tetragonal CdCu3S4 (P4mm) by DFT (LDA) => density of electronic states g(E) within roughly 0.2 eV on either side of the Fermi level 0.351 states/eV per atom
trigonal VFeC (P3m1), at 8 GPa by DFT (PBEsol) => density of electronic states g(E) within roughly 0.2 eV on either side of the Fermi level 1.023 states/eV per atom, mean carrier speed at the Fermi energy 2.287 10⁵ m/s, spin polarization near the Fermi level -4.55 %, largest local magnetic moment (spin contribution) 0.618 μB
trigonal Ge2Al2Te5 (P-3m1), at 4 GPa by LDA (VWN) (remark: doubtful) => density of electronic states g(E) within roughly 0.2 eV on either side of the Fermi level 0.153 states/eV per atom
orthorhombic NbCoCu (Imma), +2.4% axial strain in the [001] direction by DFT (PBEsol) => density of electronic states g(E) within roughly 0.2 eV on either side of the Fermi level 1.290 states/eV per atom, spin polarization near the Fermi level 1.73 %, largest local magnetic moment (spin contribution) 0.063 μB, strain-induced change in total energy 4.173 meV per atom, uniaxial stress (tension positive) 4.486 GPa
cubic ZrSi (zirconium monosilicide) (Fm-3m), keeping the ZrAs lattice by SCAN => density of electronic states g(E) within roughly 0.2 eV on either side of the Fermi level 0.225 states/eV per atom, mean carrier speed at the Fermi energy 4.621 10⁵ m/s
Au (gold), -0.8% axial strain in the [001] direction by DFT (PBE) => density of electronic states g(E) within roughly 0.2 eV on either side of the Fermi level 0.292 states/eV per atom, mean carrier speed at the Fermi energy 13.28 10⁵ m/s, strain-induced change in total energy 0.138 meV per atom, uniaxial stress (tension positive) -0.281 GPa
cubic Si4GeC3 (P-43m), +3% biaxial strain parallel to (001), zero out-of-plane strain by DFT (PBEsol) (remark: doubtful) => density of electronic states g(E) within roughly 0.2 eV on either side of the Fermi level 0.110 states/eV per atom
hexagonal ScCo3P2 (P6/mmm) by DFT (r2SCAN) => density of electronic states g(E) within roughly 0.2 eV on either side of the Fermi level 0.508 states/eV per atom, spin polarization near the Fermi level 34.58 %, largest local magnetic moment (spin contribution) 0.082 μB
hexagonal CuCd4P3 (P-6m2), at 1 GPa by LAK => density of electronic states g(E) within roughly 0.2 eV on either side of the Fermi level 0.229 states/eV per atom
tetragonal AgCuAl2 (P4mm) by rev-vdW-DF2 => density of electronic states g(E) within roughly 0.2 eV on either side of the Fermi level 0.349 states/eV per atom
monoclinic InGaNAs (Cm) by revPBE+D3(BJ) (remark: doubtful) => density of electronic states g(E) within roughly 0.2 eV on either side of the Fermi level 0.343 states/eV per atom
tetragonal CuSnO2 (P4mm), -1% axial strain in the [100] direction by PW91 => density of electronic states g(E) within roughly 0.2 eV on either side of the Fermi level 0.411 states/eV per atom, mean carrier speed at the Fermi energy 3.518 10⁵ m/s